Calculated properties

Calculations on the V_In–H_i center in InGaZnO4 (P2/m, no. 10) (Ga and Zn ordered in rows, charge -1, spin 1/2, on the In site with 6 O at a mean 2.19 Å, about Cs symmetry, nucleus: Ga with 5 O at 1.87 to 2.17 Å, 4.8 Å from the atom with the most spin, mean of 2 alike) with r2SCAN on HSE06 geometries yield a ⁶⁹Ga quadrupole coupling constant of 8.29 MHz and a Voronoi spin population of the atom of 0.000 electrons.
With HSE06, we obtain for Zn_Ga in hexagonal GaN (charge 0, spin 1/2, about Cs symmetry, nucleus: Ga with 4 N at 1.93 to 1.95 Å, 1.94 Å from the atom with the most spin, mean of 2 alike) a ⁶⁹Ga quadrupole coupling constant of 8.76 MHz, a quadrupole asymmetry parameter of 0.38, a Voronoi spin population of the atom of -0.005 electrons, a spin-up minus spin-down s occupation in the atom's PAW sphere of -0.005 electrons, a site-projected net spin of p character (PAW sphere) of -0.006 electrons and a Nd↑ − Nd↓ in the atom's PAW sphere of 0.008 electrons.
Calculations on the V_Ga–H_i center in monoclinic Ga2O3 (charge -1, spin 1/2, on the Ga site with 4 O at a mean 1.84 Å, about Cs symmetry, nucleus: Ga with 4 O at 1.82 to 1.86 Å, 4.27 Å from the atom with the most spin) with HSE06 yield a ⁶⁹Ga quadrupole coupling constant of 15.7 MHz, a quadrupole asymmetry parameter of 0.78 and a Voronoi spin population of the atom of 0.000 electrons.